Computed values

With optB88-vdW//rev-vdW-DF2, we obtain for c-[C(CH(CH$_{2}$)$_{2}$)CHCC(CH$_{3}$)(O)CHCH]* + O* → c-[C(CH(CH$_{2}$)$_{2}$)CCHC(CH$_{3}$)(O)CCH]* + OH* on Ru(10-15) (remark: the same calculation in rev-vdW-DF2 missed its lab check) an E$_{TS}$ − E$_{IS}$, with the reactants adsorbed separately as the initial state of 1.49 eV. With r2SCAN+rVV10//rev-vdW-DF2, we obtain for the reaction of adsorbed cyclo[C(CHCH$_{3}$)CHCHCHCHCH] with adsorbed O to adsorbed cyclo[C(CHCH$_{2}$)CHCHCHCHCH] and OH on Mo(110) (remark: the same calculation in rev-vdW-DF2 missed its lab check) an E$_{TS}$ − E$_{IS}$, with the reactants adsorbed separately as the initial state of 1.17 eV. Calculations on the surface reaction C$_{2}$H$_{4}$* + O* ⟶ CH$_{2}$CH* + OH* on the Rh(211) slab with RPBE//rev-vdW-DF2 yield an E$_{TS}$ − E$_{IS}$, with the reactants adsorbed separately as the initial state of 1.58 eV. Calculations on the surface reaction CH$_{2}$CH* + O* ⟶ CH$_{2}$C* + OH* on the Ir(211) slab with optB88-vdW//rev-vdW-DF2 (remark: the same calculation in rev-vdW-DF2 missed its lab check) yield an E$_{TS}$ − E$_{IS}$, with the reactants adsorbed separately as the initial state of 1.71 eV.